Calculated properties

Calculations on a substitutional nitrogen impurity at the oxygen site (site 3 of 4) in Ca$_3$ZnCu$_2$O$_6$ (P2/m) (16.7% N substitution) with DFT-PBEsol yield a density of states within about 0.4 eV of the Fermi level of 0.339 states/eV per atom.